| compound | space group | functional | formation energy [eV/atom] | experimental value |
|---|---|---|---|---|
| KPb₅ScO₁₂ | Pnma, no. 62 | r²SCAN+rVV10 | -1.43 | - |
| Ti₄SiB₇ | Pmmm, no. 47 | PBEsol | -1.04 | - |
| Mg₂Ni₃Al₂ | I4/mmm, no. 139 | r²SCAN | -0.44 | - |
| Lu3AsS3 | Pm-3m | r²SCAN+rVV10 | -2.03 | - |
| W₂₄Mo₃TcGeAs | P4mm, no. 99 | r²SCAN | 0.00 | - |
| KBaBiWO₆ | P2₁/m, no. 11 | r²SCAN | -2.32 | - |
| NbSi₂N₄ | P6̄m2, no. 187 | r²SCAN | -1.15 | - |
| FeO | Immm, no. 71 | r²SCAN+U | -1.41 | FeO (wüstite, Fm-3m): formation enthalpy -272 kJ/mol, or -1.41 eV/atom (298.15 K, actual composition about Fe0.95O) |